Calculated properties

1. gas-phase dissociative electron attachment e⁻ + nBuNH2 → CH3CH2CH2CHNH2 + H⁻, parent molecule: butylamine: ωB97M-V//ωB97X-D3(BJ) (remark: not checked against measurements) thermodynamic threshold (T = 0 K) 3.10 eV
2. F atom elimination from WF3Cl3 upon gas-phase electron capture to leave the WF2Cl3⁻ anion: ωB97M-V//ωB97X-D3(BJ) (remark: not checked against measurements) thermodynamic threshold (T = 0 K) 0.73 eV
3. the gas-phase dissociative electron attachment e⁻ + CuFCl → CuCl + F⁻: r2SCAN-D4//ωB97X-D3(BJ) (remark: not checked against measurements; an electronic state is unsure) thermodynamic threshold (T = 0 K) 0.52 eV
4. F atom elimination from AlF3(C2H4) upon gas-phase electron capture to leave the AlF2(C2H4)⁻ anion: CCSD(T)//ωB97X-D3(BJ) (remark: not checked against measurements) thermodynamic threshold (T = 0 K) 4.48 eV
5. I atom elimination from RhI(CO)2 upon gas-phase electron capture to leave the Rh(CO)2⁻ anion: B2GP-PLYP-D3(BJ)//ωB97X-D3(BJ) (remark: not checked against measurements) thermodynamic threshold (T = 0 K) 0.15 eV
6. gas-phase ion-pair formation e⁻ + HfCp2(NH2)2 → HfCp2(NH2)⁺ + NH2⁻ + e⁻: r2SCAN-D4//ωB97X-D3(BJ) (remark: not checked against measurements) thermodynamic threshold (T = 0 K) 8.39 eV
7. the gas-phase dissociative ionization e⁻ + MoO2Cl2(SMe2) → MoO2Cl(SMe2)⁺ + Cl + 2 e⁻: PBE0-D3(BJ)//ωB97X-D3(BJ) (remark: not checked against measurements) thermodynamic threshold (T = 0 K) 10.57 eV
8. dissociative electron ionisation of an isolated LaBr2(NH2) molecule giving neutral LaBr(NH2), Br⁺ and 2 outgoing electrons: CCSD(T)//ωB97X-D3(BJ) (remark: not checked against measurements) thermodynamic threshold (T = 0 K) 16.39 eV